Compound, Space group, System, Theory, Remark, Average DOS within approximately ±0.4 eV of the Fermi level [states/eV per atom]
CuPt-ordered GaAs0.5Sb0.5, R3m, -, DFT-PBE, doubtful, 0.038
PtTiZr2Si4, Pm, -, DFT-PBEsol, "doubtful: the average over energy may be far from the value at the Fermi level itself, and can even change the other way", 0.527
fluorite-type CuAl2, -, "neutral Al antisite on the Cu site, 24 atoms per supercell", PBEsol+D3(BJ), -, 0.280
ruthenium (Ru), Fm-3m, -, DFT-PBEsol, -, 1.075
MoW2TaN4, P3m1, "neutral vacancy on the Mo sublattice, 32 atoms per supercell", DFT-PBEsol, -, 0.519
ordered Sn0.5Ge0.5, Cm, -, DFT-PBEsol, -, 0.167
Ga, Fm-3m, -, DFT (r2SCAN), -, 0.369
GaBSb2, R3m, "Ge-for-Sb substitution (next to 1 B and 3 Ga), dopant: Ge, 25%", DFT-PBE, -, 0.182